When NaGaSi [P63/mmc] is calculated with DFT (PBEsol) (remark: without LO-TO splitting), the highest Γ-point phonon frequency is 392 1/cm.
When a Cd_In center (site 1 of 4) in In₄Ga₄Se₇Te [P1] (1 in 8) is calculated with HSE06+D3(BJ) (remark: doubtful: it includes the strain energy of another functional's geometry), the substitutional energy is 0.99 eV.
When Te substituting for As in MgNi2AsO6 [R3] (1 in 4) is calculated with r2SCAN meta-GGA (remark: doubtful), the substitutional energy is 0.69 eV.
When LaCuO₃ [R3̄c] is calculated with SG4, the electronic DOS in a window of about ±0.4 eV centered on the Fermi energy is 0.271 states/eV per atom.